{"compound": "Pca2_1 ZrO₂ (011) slab in vacuum (8 cation layers)", "system": "polar axis along c, 3 NH₃ adsorbed on each surface per 38 Å² cell", "method": "r2SCAN on r2SCAN+rVV10 geometries", "remark": "not checked against measurements; includes the effect of the field from its faces' net charge; it may have no barrier to the lower form; only metastable", "excess energy per surface area (mean of both faces, relative to the crystal and free NH3 at 0 K) [J/m²]": 0.507, "energy relative to the bulk monoclinic (P21/c) phase and free NH3 at 0 K [meV per cation]": 199.7}
{"compound": "a free-standing (011) film of 8 cation layers cut from polar orthorhombic (Pca21) Hf0.5Zr0.5O2", "system": "polar axis c, Hf and Zr in alternate planes, with 1 × (O replaced by 2 F) on each face per 37 Å² cell, faces named by its polarization as cut", "method": "r2SCAN on r2SCAN+rVV10 geometries", "remark": "not checked against measurements; the film left that phase as it relaxed, and what it became depends on the search", "excess energy per surface area (mean of both faces, relative to the crystal and free HF and H2O at 0 K) [J/m²]": 0.449, "energy relative to the bulk monoclinic (P21/c) phase and free HF and H2O at 0 K [meV per cation]": 185.8, "vacuum level at the polarization's positive face minus that at its negative face [eV]": -0.05}
{"compound": "Pca2_1 HfO₂ (011) slab in vacuum (3 cation layers)", "system": "polar along c, both faces bare and identified by their as-cleaved polarity", "method": "one-shot HSE06 on r2SCAN+rVV10 orbitals and geometries", "remark": "not checked against measurements; the film left that phase as it relaxed, and what it became depends on the search", "excess energy per surface area (mean of both faces, relative to the crystal) [J/m²]": 1.410, "energy relative to the bulk monoclinic (P21/c) phase [meV per cation]": 1161.6}
{"compound": "a free-standing (-201) film of 4 cation layers cut from θ (C2/m) Al2O3", "system": "indexed on a 11.8 × 2.9 × 5.6 Å cell, bare", "method": "LDA on r2SCAN+rVV10 geometries", "remark": "not checked against measurements; the film left that phase as it relaxed, and what it became depends on the search", "excess energy per surface area (mean of both faces, relative to the crystal) [J/m²]": 1.490, "energy relative to the bulk α (corundum, R-3c) phase [meV per cation]": 605.7, "magnitude of the difference between its faces' vacuum levels [eV]": 0.00}